{"compound": "VO2", "space_group": "Fm-3m", "system": "at 3 GPa", "method": "CHGNet 0.3.0 (machine-learned potential)", "enthalpy relative to anatase [meV/atom]": 221.2}